DFT results

At the r2SCAN+rVV10 level, a loss peak (mostly the O-H stretch of weakly hydrogen-bonded OH bonded to Si; the higher in wavenumber of 2 such) in the infrared difference spectrum (after less before, reacting groups only, field normal to the surface, 20 cm-1 line width) of the step Hf-O-H* + ZrCl4 → Hf-O-ZrCl3* + HCl (earlier: HfCl4 binds at O-H and loses Cl as HCl, then H2O replaces the grafted group's Cl with OH, releasing HCl (three times)) on α-cristobalite SiO$_{2}$(101) with a single-silanol density of 4.9 nm⁻² (1.6 nm² surface cell) (remark: such values missed their lab check in r2SCAN+rVV10; the product may have lower forms) shows a harmonic vibrational frequency of 3745 1/cm.

At the r2SCAN+rVV10 level, the reaction Zn-O + HF → Zn-F + H-O of one molecule with one Zn-O bond in vitreous InGaZnO$_{4}$ (at one 1.97 Å bond picked as typical, with the attacked Zn bonded to 5 O, and the leaving O to 1 Ga, 1 Zn and 1 In at angles of 99° and 126° to the bond) (remark: a learned potential made the glass; other bonds change too; the molecule falls apart with no barrier; the attacked bond doesn't fully break; includes a lasting rearrangement of the glass) shows a reaction-energy zero-point correction ΔZPE (free gas and pristine glass as reference) of 0.12 eV.